Task: estimate the r²SCAN result for BaLaZrN3 (P21/m) (remark: without LO-TO splitting).
Answer: highest optical phonon frequency at Γ 619 1/cm

Task: estimate the r²SCAN result for kesterite-type CZGS (remark: without LO-TO splitting).
Answer: highest optical phonon frequency at Γ 367 1/cm

Q: What does PBEsol+U give for Ca2GaIrO6 (C2/m) (remark: without LO-TO splitting)?
A: The highest optical phonon frequency at Γ is 757 1/cm.

Task: estimate the r2SCAN+rVV10 result for KTlCl4 (I41/a) (remark: without LO-TO splitting).
Answer: highest optical phonon frequency at Γ 285 1/cm

Q: What does r²SCAN give for Li4(OH)3Cl (P21/m, no. 11) (remark: without LO-TO splitting)?
A: The highest optical phonon frequency at Γ is 3793 1/cm.

Task: estimate the r²SCAN result for Tl2PbCu(NO2)6 (Fmmm, no. 69) (remark: without LO-TO splitting).
Answer: highest optical phonon frequency at Γ 1383 1/cm

Q: What does r²SCAN give for hexagonal yttrium(III) hydroxide (remark: without LO-TO splitting)?
A: The highest optical phonon frequency at Γ is 3798 1/cm.

Q: What does r²SCAN give for Ba2La3Si3O12F (P63/m, no. 176) (remark: without LO-TO splitting)?
A: The highest optical phonon frequency at Γ is 972 1/cm.

Q: What does r²SCAN give for Zr3O3N2 (Cmcm, no. 63) (remark: without LO-TO splitting)?
A: The highest optical phonon frequency at Γ is 708 1/cm.

Task: estimate the r²SCAN result for iridium diselenide (Pnma, no. 62) (remark: without LO-TO splitting).
Answer: highest optical phonon frequency at Γ 283 1/cm

Q: What does r²SCAN give for TiW (Amm2, no. 38) (remark: without LO-TO splitting)?
A: The highest optical phonon frequency at Γ is 290 1/cm.

Task: estimate the r²SCAN result for C49 zirconium disilicide (remark: without LO-TO splitting).
Answer: highest optical phonon frequency at Γ 452 1/cm

Q: What does r2SCAN+U give for BaCoTeO5 (C2/c, no. 15) (remark: has imaginary modes; without LO-TO splitting)?
A: The highest optical phonon frequency at Γ is 772 1/cm.

Task: estimate the r2SCAN+U result for Ba3CrHf2O9 (C2/m, no. 12) (remark: without LO-TO splitting).
Answer: highest optical phonon frequency at Γ 794 1/cm

Task: estimate the r2SCAN+U result for barium cobalt vanadate (I41/acd, no. 142) (remark: without LO-TO splitting).
Answer: highest optical phonon frequency at Γ 914 1/cm

Task: estimate the r2SCAN+rVV10 result for CsRb2LaCl6 (R3) (remark: has imaginary modes; without LO-TO splitting).
Answer: highest optical phonon frequency at Γ 246 1/cm

Task: estimate the r2SCAN+rVV10 result for CsRbWS4 (P21/m, no. 11) (remark: without LO-TO splitting).
Answer: highest optical phonon frequency at Γ 489 1/cm

Q: What does PBEsol+U give for V3O4F2 (Pmn21, no. 31) (remark: without LO-TO splitting)?
A: The highest optical phonon frequency at Γ is 688 1/cm.

Task: estimate the r2SCAN+rVV10 result for BiZnO2F (P4mm, no. 99) (remark: without LO-TO splitting).
Answer: highest optical phonon frequency at Γ 544 1/cm

Task: estimate the r²SCAN result for AgBiCuF6 (C2/c, no. 15) (remark: has imaginary modes; without LO-TO splitting).
Answer: highest optical phonon frequency at Γ 482 1/cm

Q: What does r²SCAN give for CsReF6 (R-3, no. 148) (remark: without LO-TO splitting)?
A: The highest optical phonon frequency at Γ is 682 1/cm.

Task: estimate the r²SCAN result for Ba2ZnSbO6 (R-3m, no. 166) (remark: without LO-TO splitting).
Answer: highest optical phonon frequency at Γ 733 1/cm

Task: estimate the r²SCAN result for AgGeBO4 (I-4, no. 82) (remark: without LO-TO splitting).
Answer: highest optical phonon frequency at Γ 960 1/cm

Q: What does r²SCAN give for SrLaAuO3 (Cmcm, no. 63) (remark: has imaginary modes; without LO-TO splitting)?
A: The highest optical phonon frequency at Γ is 639 1/cm.